Simulation summary

formula, space group, functional, electrical resistivity at 300 K [μΩ cm]
PtPd₅As, "P4/mmm, tetragonal", r2SCAN, 11.6